{"compound": "layered hexagonal (held flat) Al0.75Sc0.25N with Y on 8.33% of the cation sites", "system": "clamped to the wurtzite phase's (0001) plane at 0% biaxial strain, one quasi-random Al32Sc12Y4N48 cell", "method": "PBEsol", "remark": "not checked against measurements", "a-axis lattice parameter [angstrom]": 3.290, "c-axis length [angstrom]": 4.536}